DFT results

crystal	case	method	remark	shortest Ru(adsorbate)–Ru(surface) bond length [Å]	shortest Ru-Al distance (adsorbate Ru, surface Al) [Å]	shortest O-Al distance (adsorbate O, surface Al) [Å]	d$_{max}$(C-C) within the adsorbate [Å]	Ru–O bond length in the adsorbate [Å]	d$_{max}$(C-O) within the adsorbate [Å]
Ru(acac) adsorbed on Al-terminated RuAl(100) precovered with 13.6 O per nm²	1.61 nm² cell, acac: acetylacetonate	rev-vdW-DF2	the surface itself rearranges; the layer rearranges into a lower form than its reference; an adsorbed atom has sunk below the surface; the layer has a lower arrangement that the search missed; the search may have missed a lower arrangement of the layer; may include a further rebuilding of the surface	2.34	2.64	1.87	1.49	2.38	1.32